First-principles data

HSE06 on r2SCAN+rVV10 geometries predicts that a vacancy of O at the 180° domain wall on (100) in tetragonal BaTiO3 (with a and b clamped to SrTiO3, charge +2, defect at (0.5, 0, 0.5) of the non-polar parent's cell, one defect per 65 Å² of wall, wall moving held flat) (remark: not checked against measurements; may not be converged with the cell's length) has an activation energy for motion of an equal area of pristine domain wall of 0.413 eV. DFT (PBEsol) gives a rock-salt MgO supercell with 6 of its 16 Mg atoms replaced by Be (one quasi-random cell, stress-free, space group P1, pseudocubic axes a ≤ b ≤ c, single domain at 0 K and fixed strain) (remark: the same calculation in r2SCAN+rVV10 missed its lab check; the rock-salt cell is probably only metastable; the rock-salt cell is far from its ideal form; r2SCAN+rVV10 misses the rise in permittivity seen in real (Be,Mg)O films) a static relative permittivity εr (lowest principal value) of 7.69, a middle eigenvalue of ε_static of 9.58 and a static dielectric constant εs (largest principal component) of 12.3.